1. Ag5AuInSn (#24): DFT-PBEsol energy relative to the composition-weighted average of Ag6InSn and Au6InSn in their P4/mmm forms -16.04 meV/atom
2. Ga5P4As (#44), (100) face, film thickness 5.9 Å: DFT-PBE valence band maximum below the vacuum level 5.32 eV
3. Sn2Ge5Si (R3m), neutral Si vacancy, 32-atom cell, from the pure elements: DFT-PBE formation energy 1.27 eV
4. W3Mo2 (#69), (010) face, film thickness 6.7 Å: DFT-PBEsol calculated band gap Eg 0.00 eV
5. A15 trimolybdenum silicide, silicon-site bismuth, 1 out of 8: DFT-PBE lattice constant a 4.941 Å, ⟨dNN⟩ (dopant site, 12-fold coordination) 2.859 Å, atomic volume change ΔΩ/Ω0 2.425 %
6. wurtzite indium mononitride, (11-20) face, film thickness 7.2 Å: PBE+D3 (remark: doubtful: it includes the strain energy of another functional's geometry) surface formation energy 1.46 J/m^2
7. TaSn3Se8, tin-site niobium (site 1 of 2) in a sheet, 1 out of 6: DFT-r2SCAN lattice constant a 6.740 Å, lattice constant b 7.445 Å, thickness excluding van der Waals radii 3.126 Å, ⟨dNN⟩ (dopant site, 6-fold coordination) 2.628 Å, relative variation of the area per atom -1.352 %
8. Y2Sc3N5 (#71): optB88-vdW (remark: doubtful: it includes the strain energy of another functional's geometry) formation energy from the elements -2.11 eV atom⁻¹
9. W2MoS6, sheet: DFT-PBEsol electron affinity 3.97 eV
10. 3R-MoS2 (R3m), sheet, 5 layers: DFT (LDA) orientationally averaged effective hole mass (harmonic average) 0.648 m₀
11. AuCuO (#67), neutral gold monovacancy, 24-atom simulation cell: DFT-PBEsol mean outward relaxation of the nearest neighbours around the defect -0.250 Å, largest displacement of a host atom 0.252 Å
12. ZrSnO4 (#141): SevenNet-0 (machine-learned potential) formation energy from the elements -2.30 eV atom⁻¹
13. C54 titanium digermanide, (100) face, film thickness 6.3 Å: DFT-PBE work function 4.03 eV
14. SiGe (R-3m), Sb substituting for Ge, 1 in 14: DFT (LDA) (remark: doubtful: it includes the strain energy of another functional's geometry) substitutional energy 0.93 eV
15. Zn4Te3Se (#38): DFT-PBEsol atomic volume 26.5 A^3/atom
16. RhCu5Al6 (#47), neutral rhodium antisite on the copper site (next to 8 Al and 6 Cu), vs. pure elements, 24 atoms/cell: PET-MAD-S 1.6 (machine-learned potential) formation energy -2.21 eV
17. Sc2BiO4Br (#123), (101) face, film thickness 7.2 Å: HSEsol electron affinity 2.22 eV
18. BiSbTe3 (R3m), sheet, 1 layer: PBE+D3 energy of cleavage 0.36 J/m^2
19. HgZnTe2 (P3m1), (11-20) surface, 9.0 Å film: DFT-HSE06 electron affinity 3.85 eV
20. SrMgSe2 (P4/mmm), (110) surface, 8.9 Å film: DFT-PBEsol surface formation energy 0.28 J/m^2
21. WSeS (tungsten sulfide selenide), sheet: PET-OMAD-S+D3(BJ) (machine-learned potential) (remark: doubtful: the cell and its end members may not have kept one structure) mixing energy relative to isostructural WSe2 and WS2 sheets -4.482 meV/atom
22. CdZn2S3 (#156), cadmium-site copper, 1 out of 4: DFT-HSE06 (remark: doubtful: the k-mesh, or the interpolation on it, may be too coarse) calculated largest gap near EF 2.202 eV, net spin magnetisation per cell 0.000 μB, largest local magnetic moment (spin contribution) 0.000 μB
23. TiCrC2 (#166), (10-10) face, film thickness 4.3 Å: MACE-MPA-0 (machine-learned potential) surface formation energy 3.35 J/m^2
24. HfTi2Nb3N6 (#25): DFT-PBE lattice constant a 3.103 Å, lattice constant b 4.376 Å, c lattice constant 9.391 Å, crystallographic density Dx 8.296 g cm⁻³, average nearest-neighbor distance ⟨dNN⟩ 2.170 Å, average bond length from Nb to its 6 closest atoms 2.223 Å
25. ZrN (zirconium(III) nitride) (#194), (10-10) face, film thickness 5.5 Å: DFT-PBE DOS within ~0.2 eV of EF 0.308 states/eV per atom
26. InBP2 (#160), (11-20) face, film thickness 5.4 Å: r2SCAN+rVV10 valence band maximum below the vacuum level 4.32 eV
27. Mo3S5Se (#8): DFT (LDA) (remark: doubtful) electron band mass 0.59 m₀
28. InAl2P3 (#156), (11-20) face, film thickness 7.9 Å: DFT-PBE calculated min. direct gap 1.577 eV
29. Mg2CdC3N6 (#12): DFT (LDA) atomic volume 11.3 A^3/atom
30. Rb2O6IBr (R3m): DFT-r2SCAN ε(0) 6.7
31. Ge3SSeTe, In substituting for Ge (next to 3 Se) in a sheet, 1 in 12: PET-MAD-S 1.6 (machine-learned potential) (remark: doubtful: it includes the strain energy of another functional's geometry) substitutional energy -0.88 eV
32. La2C2IBr, neutral lanthanum monovacancy (5-fold site) in a sheet, vs. pure elements, 24 atoms/cell: SevenNet-0 (machine-learned potential) formation energy 3.13 eV